Calculated properties

Sc2HfZr2Co2 (space group P1, no. 1) by r2SCAN => crystal density 6.954 g/cc, avg. NN distance rNN 2.578 Å, unit-cell parameter a 5.782 Å, unit-cell parameter b 6.615 Å, unit-cell edge length c 7.905 Å, Zr–neighbour distance averaged over the 3 closest atoms 2.611 Å
Zr3Ta2C5 (space group C2/m, no. 12), (100) slab, 18.7 Å thick layer by r²SCAN+SOC => work function φ 4.67 eV